Simulation summary

Q: What does PBEsol on r²SCAN+rVV10 geometries give for La/N co-doped CaTiO3 perovskite (1 La replacing Ca and 1 N replacing O per 8 f.u.) (most favorable arrangement found, cell and ions relaxed, space group P1, referred to pseudo-cubic axes a ≤ b ≤ c) (remark: not checked against measurements)?
A: The mean N Born charge Z* parallel to a is -2.23 e, the site-averaged b-axis Born effective charge of nitrogen is -2.20 e and the mean cc component of the Born effective charge tensor of N is -6.97 e.